Calculated properties

Within r²SCAN, NbMn6Al6Si8 (C2) is found to have a computed VBM–CBM gap of 0.0 eV.
Within PBEsol+DMFT at 600 K with a fixed double counting, VPdAu (Imm2) (double counting: fixed, bands: pbesol, kelvin: 600) is found to have a minimum of the magnetic-ion character at the VBM and at the CBM (DMFT, 0 if gapless or if the gap is set by a wide band) of 0.00 %.
Ba3B12O2 (I4/mmm) was studied in r²SCAN, where its computed VBM–CBM gap equals 0.1 eV.
Within r²SCAN+U+rVV10, Ni4Al2O7 (P-3m1) is found to have an E_f of -2.0 eV/atom.
Within r²SCAN, Ir2VO6 (P42/mnm) is found to have a modulus of elasticity in shear of 111 GPa and a Young's modulus E of 293 GPa.
Within r²SCAN+rVV10, CrRuO5 (P4/n) is found to have a net spin moment of 0.0 μB per atom.
Within r²SCAN+rVV10, AgBi2SbO6 (Pc) is found to have a density of 8.61 g/cm³, an energy above the lowest-energy combination of other phases of 67 meV per atom and a cohesive energy per atom of 4.07 eV/atom.
Within r²SCAN+rVV10, the (10-1) facet of AsS2 (P21) is found to have an ionization potential (IP) of 5.7 eV.
Within r²SCAN, MgFeGa (Cmcm) is found to have a highest magnetic moment on any atom of 2.61 Bohr magnetons, a saturation magnetisation μ_0M_s of 0.00 T, an absolute DOS spin polarization at E_F of 0.00 % and an energy of the lowest non-ferromagnetic order relative to the ferromagnetic state of -33 meV per magnetic atom.
Bi3O2SeSCl (P4/nmm) was studied in HSE06, where its computed VBM–CBM gap equals 1.1 eV.
ordered In0.5Al1.5O3 (R-3) was studied in r²SCAN, where its cell volume per atom equals 10 Å³/atom.
SnVO2 (Cmcm) was studied in r²SCAN+U+rVV10, where its E_f equals -1.9 eV/atom.
Rh2Sn6Ge (P-3m1) was studied in r²SCAN, where its E_f equals -0.2 eV/atom.
Within r²SCAN+rVV10, CsLaSn4S10 (P-1) is found to have a cell volume per atom of 27 Å³/atom.
Within r²SCAN, GaTa3N6 (P1) is found to have a cell volume per atom of 12 Å³/atom.
Within r²SCAN, NiBe3 (Pm-3m) is found to have a net spin moment of 0.0 μB per atom.
Ba2Au(PO4)2 (C2/m) was studied in HSE06, where its computed E_g (direct) equals 2.45 eV.
Within r²SCAN+rVV10, the (10-1) facet of Sr3C4Te (C2/m) is found to have a surface energy per unit area of 0.6 J/m².
Nd2Zr3N3 (P2/c) was studied in r²SCAN (remark: 4f moments left out), where its net spin moment equals 0.0 μB per atom.
Within G0W0 from HSE06, CuMgMnGaO4 (I-4) (start: HSE06) is found to have a QP energy gap E_g from HSE06-based G0W0 of 1.79 eV, a G0W0/HSE06 lowest spin-allowed direct bandgap of 1.86 eV, a CBM exchange splitting (G0W0, HSE06 starting point) of 0.00 eV and an exchange splitting of the valence band maximum from G0W0 on top of HSE06 of 0.00 eV.
Within r²SCAN, Hf2PtAl (Amm2) is found to have a density of 12.81 g/cm³, a cohesive energy per atom of 6.27 eV/atom and a density of states at the Fermi level of 0.782 per eV per atom.
CrFeP2 (Pmn21) was studied in r²SCAN, where its E_f equals -0.5 eV/atom.
CaSnGe2Se4 (P4/mmm) was studied in r²SCAN+rVV10, where its density equals 5.30 g/cm³, its energy above the lowest-energy combination of other phases equals 85 meV per atom, its cohesive energy per atom equals 3.82 eV/atom and its density of states at the Fermi level equals 0.04 per eV per atom.
Within r²SCAN, LiPtSn2 (P-3m1) (nonmagnetic calculation) is found to have a density of 7.86 g/cm³, a cohesive energy per atom of 3.82 eV/atom and a density of states at the Fermi level of 0.453 per eV per atom.